Calculations on a (301) slab of MnPt₈ (I4/mmm) with DFT-r2SCAN yield an E_surf of 1.72 J/m². With DFT-r2SCAN, we obtain for a (031) slab of HfTaRe (Imma) an E_surf of 3.16 J/m². With DFT-r2SCAN, we obtain for the (10-10) surface of Mg8ZnN6 (P63/mcm) an E_surf of 1.51 J/m². Calculations on a (210) slab of Na₆PdF₈ (Fm-3m) with DFT-r2SCAN yield an E_surf of 0.58 J/m². Calculations on a (2-10) slab of Mg₂Zr₅O₁₂ (P-1) with r2SCAN+rVV10 yield an E_surf of 1.41 J/m². Calculations on a (310) slab of Ag₂CdSiSe₂S₂ (C2) with DFT-r2SCAN yield an E_surf of 0.38 J/m². With DFT-r2SCAN, we obtain for the (0001) surface of PdGeF6 (R-3) an E_surf of 0.69 J/m². Calculations on the (001) surface of AgZnInTe3 (I-42d) with DFT-r2SCAN yield an E_surf of 0.34 J/m². With r2SCAN+rVV10, we obtain for the (101) surface of KMnCl3 (Pnma) an E_surf of 0.31 J/m². Calculations on the (105) surface of Mn2Al (I4/mmm) with DFT-r2SCAN yield an E_surf of 1.75 J/m². With DFT-r2SCAN, we obtain for a (105) slab of MnAlSi (I4mm) (NSP calculation) (remark: may be polar) an E_surf of 2.37 J/m². With DFT-r2SCAN, we obtain for a (11-20) slab of Mn₂Fe₅Al (R-3m) an E_surf of 1.98 J/m². Calculations on the (201) surface of YbNi4P2 (P42/mnm) (no spin) with DFT-r2SCAN yield an E_surf of 1.71 J/m². With DFT-r2SCAN, we obtain for the (100) surface of HfIrAl5 (P4/mmm) an E_surf of 1.60 J/m². Calculations on a (112) slab of TbB₂C₂ (P4/mbm) with DFT-r2SCAN yield an E_surf of 1.92 J/m². Calculations on the (111) surface of ScTaOs2 (Fm-3m) with DFT-r2SCAN yield an E_surf of 3.15 J/m². Calculations on the (112) surface of Zr4CoGa3 (Pmm2) with DFT-r2SCAN yield an E_surf of 1.80 J/m². Calculations on a (20-21) slab of HfNbInC (P6₃mc) with DFT-r2SCAN yield an E_surf of 1.96 J/m². Calculations on a (001) slab of KCuO (I4/mmm) with r2SCAN+U yield an E_surf of 0.35 J/m². Calculations on a (213) slab of ScHfRh₂ (I4/mmm) with DFT-r2SCAN yield an E_surf of 1.73 J/m². With r2SCAN+rVV10, we obtain for a (010) slab of HgGaSbTe (Pmn2₁) an E_surf of 0.26 J/m². With DFT-r2SCAN, we obtain for a (111) slab of Fe₃Co₇ (P4/mmm) an E_surf of 2.76 J/m². Calculations on the (100) surface of SrIr2In2 (I4/mmm) with r2SCAN+rVV10 yield an E_surf of 1.29 J/m². With DFT-r2SCAN, we obtain for a (10-11) slab of Sc₄TaN₅ (P6₃/mmc) an E_surf of 2.41 J/m².